Computed values

monoclinic Ag1 Ga1 P2 S6 (C2, #5) was studied in r²SCAN+rVV10 (remark: without LO-TO splitting), where its ω_max(Γ) equals 553 1/cm.
wurtzite GaSb (P63mc) was studied in r²SCAN+rVV10 and r²SCAN (remark: signs depend on the cell's orientation), where its e15 coefficient equals 0.06 C/m², its e31 coefficient equals 0.09 C/m² and its e33 coefficient equals -0.29 C/m².
rhombohedral Ni1 O6 Pb1 Sr3 (R-3c, #167) was studied in r²SCAN+U, where its highest phonon frequency ω_max equals 539 1/cm, its average phonon frequency equals 268 1/cm, its TD derived from the average phonon frequency equals 514 K, its width of the largest phonon bandgap equals 0 1/cm, its phonon zero-point energy EZP equals 49.8 meV per atom and its isochoric specific heat capacity (298 K) equals 0.375 J/(g K).
TmCoSi2 (Cmcm) was studied in r²SCAN, where its superconducting gap with the 4f electrons treated as nonmagnetic equals 0.13 meV, its λL (no 4f moments) equals 49 nm, its SC coherence length (4f electrons treated as nonmagnetic) equals 660 nm, its renormalized Sommerfeld coefficient γ0(1 + λep) equals 5.7 mJ/(K² mol of formula units), its density of states at the Fermi level for both spins equals 0.41 per eV per atom and its unscreened plasma energy ħω_pl equals 4.9 eV.